Simulation summary

Within r2SCAN+rVV10, the zinc gallium tin antimonide ZnGaSnSb<sub>3</sub> (#44) is found to have a shear elastic modulus of 28 GPa and a Young's modulus of 72 GPa.
The (101) surface plane of Ba-Ag-Al compound BaAg<sub>5</sub>Al<sub>7</sub> (#44) was studied in DFT (r2SCAN), where its ΔE<sub>ads</sub> of undissociated NH<sub>3</sub> at the r²SCAN level equals -0.83 eV.
Within DFT (r2SCAN), the (11-1) surface plane of copper vanadium oxide Cu<sub>15</sub>V<sub>9</sub>O<sub>32</sub> (#12) is found to have a surface energy γ of 0.67 J/m^2.
Within DFT (r2SCAN), TaNiIn (F-43m) is found to have a shear elastic modulus of 84 GPa and a Young's modulus of 214 GPa.